- cubic SrHg(100)/tetragonal ZnGa2Te4(100) stack: r²SCAN+rVV10 with HSE06 band edges (remark: this method failed a lab check: a barrier's change between two metals on one substrate) n-type Schottky barrier height 0.71 eV, p-type Schottky barrier height 0.83 eV